Within r2SCAN+rVV10 with HSE06 band edges, Fm-3m MnO(100) on F-43m GaN(100) is found to have a valence offset (film less substrate) of -0.266 eV and a conduction offset (film less substrate) of -0.260 eV. Within r2SCAN+rVV10, P63/mmc Co(10-11) on P2/c MgWO4(010) (remark: this method failed a lab check: work of separation) is found to have a work of separation of 1.03 J/m². the cubic Ir(100)/PbFCl-type LaSF(001) interface was studied in r2SCAN+rVV10, where its shortest distance across equals 2.31 Å and its interface dipole equals 1.08 eV. Within r2SCAN+rVV10, the cubic TiN(100)/monoclinic Ga$_4$GeO$_8$(001) interface, coincidence cell 2 (remark: this method failed a lab check: work of separation) is found to have a work of separation of 1.67 J/m².